[DFT-r2SCAN] InB5P6 (Cm): density = 3.570 g/cm³, mean distance to the nearest neighbour = 2.007 Å, lattice constant a = 17.73 Å, lattice constant b = 3.331 Å, lattice constant c = 5.908 Å, β of the conventional cell = 109.0 °
[DFT-r2SCAN] orthorhombic NiSi (Pnma), +2% biaxial strain in the (001) plane, other dimensions held: density of states within about 0.2 eV of the Fermi level = 0.270 states/eV per atom
[DFT-r2SCAN] Cu2AuAl (Fm-3m), at 2.5 GPa: density of states within about 0.2 eV of the Fermi level = 0.244 states/eV per atom, mean Fermi velocity = 13.12 10⁵ m/s
[PET-MAD-S 1.6 (machine-learned potential)] GeSiO4 (P21), +1% biaxial strain in the (001) plane: volume = 14.8 Å³ per atom
[DFT-PBEsol] ordered Hf0.5Ti0.5SiO4 (Pmmm), -4.5% biaxial strain in the (010) plane, other dimensions held: mean electron mass = 0.70 electron masses
[DFT-PBEsol] ordered Ga0.5Al0.5N (R3m), +0.75% uniaxial strain along [11-20] (remark: without LO-TO splitting): top optical phonon = 705 cm⁻¹
[SevenNet-l3i5 (machine-learned potential)] GaNbO4 (P21/c): shear modulus (Hill average) = 83.85 GPa, Young's modulus (Hill average) = 223.6 GPa, Poisson's ratio (Hill average) = 0.333, longitudinal speed of sound in a polycrystal = 7.433 km/s, transverse speed of sound in a polycrystal = 3.719 km/s, elastic Debye temperature = 570.0 K
[HSE06@PBE] LiBiMoO6 (Imma): computed band gap = 2.78 eV